Simulation summary

When Zn on Al's site next to Zn on Al's site in α-Al2O3 (R-3c) (charge -1, spin 1/2, about C1 symmetry, nucleus: Zn with 6 O at 1.93 to 2.16 Å, part of the defect, 1.96 Å from the atom with the most spin) is calculated with DD-PBE0 on HSE06 geometries (remark: HSE06, which gave the structure, may spread the hole too far), the eQV_zz/h (⁶⁷Zn) is 16.0 MHz and the Voronoi spin population of the atom is 0.034 electrons. We ran HSE06 on Ir<sub>Zn</sub> in wurtzite zinc oxide (P6<sub>3</sub>mc, hexagonal) (charge +2, spin 1/2, about Cs symmetry, nucleus: Zn with 4 O at 1.94 to 2.01 Å, 3.5 Å from the atom with the most spin, mean of 2 alike) (remark: sensitive to the k-mesh) and found that its eQV_zz/h (⁶⁷Zn) is 18.4 MHz, its asymmetry parameter of the electric-field-gradient (EFG) tensor is 0.07, its Voronoi spin population of the atom is 0.012 electrons, its s-orbital spin population in the atom's PAW sphere is 0.003 electrons, its local p-channel spin population (PAW-sphere projection) is 0.005 electrons and its d contribution to the site's PAW-sphere spin magnetisation is 0.005 electrons. When Re<sub>Ga</sub> in IGZO (P2/m, monoclinic) (Ga and Zn ordered in rows, charge +1, spin 3/2, about C1 symmetry, nucleus: Zn with 4 O at 1.95 to 1.98 Å, 3.52 Å from the atom with the most spin) is calculated with PBEsol on HSE06 geometries, the eQV_zz/h (⁶⁷Zn) is -8.97 MHz and the Voronoi spin population of the atom is 0.019 electrons. When Zn<sub>Al</sub> in wurtzite aluminum nitride (charge +1, spin 1, about Cs symmetry, nucleus: Zn with 4 N at 1.92 to 2.15 Å, part of the defect, 2.12 Å from the atom with the most spin) is calculated with DD-PBE0 on HSE06 geometries, the eQV_zz/h (⁶⁷Zn) is -43.8 MHz and the Voronoi spin population of the atom is 0.102 electrons. When Zn<sub>Hf</sub> in hafnium silicate (I4<sub>1</sub>/amd, tetragonal) (charge -1, spin 1/2, about Cs symmetry, nucleus: Zn with 6 O at 2.06 to 2.26 Å, part of the defect, 2.7 Å from the atom with the most spin) is calculated with r2SCAN on HSE06 geometries (remark: this charge is never the stable one), the eQV_zz/h (⁶⁷Zn) is 15.8 MHz and the Voronoi spin population of the atom is 0.004 electrons. We ran PBEsol on HSE06 geometries on the Mg<sub>Ga</sub>–Zn<sub>Ga</sub> pair in zinc-blende gallium phosphide (F-43m, cubic) (charge -1, spin 1/2, about Cs symmetry, nucleus: Zn with 4 P at 2.34 to 2.40 Å, part of the defect, 2.36 Å from the atom with the most spin) (remark: probably depends on the cell's size) and found that its eQV_zz/h (⁶⁷Zn) is 11.4 MHz and its Voronoi spin population of the atom is 0.026 electrons. When Zn on Si's site next to interstitial Li in diamond cubic Si (Fd-3m) (charge 0, spin 1/2, about C1 symmetry, nucleus: Zn with 4 Si at 2.31 to 2.50 Å and 1 Li at 2.38 Å, part of the defect, 2.5 Å from the atom with the most spin) is calculated with PBEsol on HSE06 geometries (remark: probably depends on the cell's size), the eQV_zz/h (⁶⁷Zn) is 22.6 MHz and the Voronoi spin population of the atom is 0.058 electrons. We ran HSE06 on Mg on Ga's site next to Zn on Ga's site in wurtzite GaN (P63mc) (charge -1, spin 1/2, about C1 symmetry, nucleus: Zn with 4 N at 1.99 to 2.06 Å, part of the defect, 2.06 Å from the atom with the most spin) and found that its eQV_zz/h (⁶⁷Zn) is 28.6 MHz, its asymmetry parameter of the electric-field-gradient (EFG) tensor is 0.47, its Voronoi spin population of the atom is 0.041 electrons, its s-orbital spin population in the atom's PAW sphere is -0.010 electrons, its local p-channel spin population (PAW-sphere projection) is 0.016 electrons and its d contribution to the site's PAW-sphere spin magnetisation is 0.039 electrons.